HSE06 run on monoclinic hafnium oxide in P2_1/c, No. 14, aluminum-aluminum pair (Al_Hf–Al_Hf) finished: pair binding energy for Fermi energy at mid-gap (isolated defects minus complex) = -0.02 eV, pair binding energy for Fermi energy at the conduction band edge (isolated defects minus complex) = -0.02 eV, pair binding energy for neutral defects (isolated defects minus complex) = 1.85 eV